Computed values

[rev-vdW-DF2] CO-precovered Ir(111) (7.8 CO per nm²) with adsorbed CH₃OH, slab area 1.03 × 10⁻¹⁴ cm² per cell (remark: the layer rearranges into a higher form than its reference, and a lower one may exist): Bader charge on the adsorbate (net) = 0.11 e, adsorption-induced work function change = -0.50 eV, maximum harmonic vibrational wavenumber of the adsorbate = 3596 1/cm
[rev-vdW-DF2] SiHCl2 adsorbed on Si-terminated Mo3Si(110) precovered with 17.0 O per nm², 1.35 nm² cell (remark: the surface itself rearranges; the layer has a lower arrangement that the search missed; the search may have missed a lower arrangement of the layer; may include a further rebuilding of the surface): Bader charge on the adsorbate (net) = 0.17 e, adsorption-induced work function change = -0.26 eV, maximum harmonic vibrational wavenumber of the adsorbate = 2180 1/cm